Calculations on the (010) surface of B2NAs [C2/m] (5.2 Å film) with PBE yield a surface energy σ of 0.70 J/m^2.
Calculations on Br$_2$ITl$_3$ [P-6m2] with PBEsol yield a unit-cell parameter a of 4.533 angstrom, a c lattice constant of 12.36 angstrom, a theoretical density of 6.793 g cm⁻³, an average nearest-neighbor distance ⟨d$_{NN}$⟩ of 3.303 angstrom and a shortest interatomic distance of 3.275 angstrom.
With PBEsol, we obtain for the point defect Cd$_{\mathrm{Cu}}$ (site 1 of 5) in intermetallic Cu$_7$Zn [P2/m] (1 out of 28) a density of states within about 0.4 eV of the Fermi energy of 0.303 states/eV per atom.
With PBE, we obtain for hexagonal GaInO$_3$(10-10) [P6$_3$/mmc] (slab thickness = 5.8 Å) (remark: doubtful: it includes the strain energy of another functional's geometry) a surface energy σ of 0.78 J/m^2.